Simulation summary

Within DFT (r2SCAN), K3AuSn4 in Pmmn, No. 59 is found to have a density of 4.51 g/cm³, an energy above competing phases of -42 meV/atom and a cohesive energy of 2.76 eV/atom.